Simulation summary

When trigonal Ga4N3As (P3m1) is calculated with DFT-r2SCAN (remark: without LO-TO splitting), the maximum zone-center phonon frequency (no LO-TO splitting) is 648 cm⁻¹. When Mg3Zn2Se5 (R-3m) is calculated with MACE-MPA-0 (machine-learned potential), the minimum optical phonon frequency ω_min at the Γ point (imaginary modes negative) is 40.01 cm⁻¹. We ran DFT-HSE06 on ZrVAs (I4/mmm) and found that its minimum optical phonon frequency ω_min at the Γ point (imaginary modes negative) is 122.1 cm⁻¹. When hexagonal MgPt2Zn3 (P6/mmm) is calculated with PET-OMat-S (machine-learned potential), the minimum optical phonon frequency ω_min at the Γ point (imaginary modes negative) is 29.52 cm⁻¹. When monoclinic La2HfZrO7 (Cm) (at a pressure of 10 GPa) is calculated with DFT-HSE06, the theoretical E_gap is 4.6 eV. We ran r²SCAN+SOC on orthorhombic Zn4GaSi (Pmmm) and found that its theoretical E_gap is 0.0 eV. When tetragonal NbW2Pd3 (P4/mmm) is calculated with DFT-HSE06 (remark: doubtful: it includes the strain energy of another functional's geometry), the formation enthalpy is 0.0 eV/atom. We ran DFT-r2SCAN on orthorhombic BaSrCd4Ag2Zn2 (Amm2) and found that its vL (polycrystal) is 3.149 km/s, its vt (polycrystal) is 1.500 km/s and its Debye temperature (elastic) is 172.2 K. We ran DFT-r2SCAN on monoclinic Ce3Tl3Se2STe3 (Cm) (remark: doubtful: the cell isn't fully relaxed) and found that its formation enthalpy is -1.5 eV/atom. We ran MACE-MPA-0 (machine-learned potential) on hexagonal Sc2C (P63mc) and found that its formation enthalpy is -0.5 eV/atom. When Ba2MnZn2As2O2 (I4/mmm) (-0.5% biaxial strain in the (001) plane) is calculated with DFT-r2SCAN, the atomic volume is 19 Å3/atom. When orthorhombic ScInCdAl (Pmmm) is calculated with revTPSS (remark: doubtful), the Fermi-surface average of vF is 7.440 10⁵ m/s. We ran sX-LDA on orthorhombic CsAuCaTe2 (Cmme) and found that its theoretical minimum direct band gap is 2.475 eV. We ran DFT-HSE06 on triclinic Si3GeO8 (P1) and found that its formation enthalpy is -2.6 eV/atom. When cubic Hg3PtSn8 (Pm-3m) (with the lattice vectors of Zn3PtSn8) is calculated with r²SCAN+SOC (remark: doubtful), the density of electronic states g(E) within roughly 0.4 eV on either side of the Fermi level is 0.465 states/eV per atom. We ran DFT-r2SCAN on antiperovskite Mn4N (uniaxial [001] strain of +0.5%) and found that its minimum optical phonon frequency ω_min at the Γ point (imaginary modes negative) is 188.2 cm⁻¹.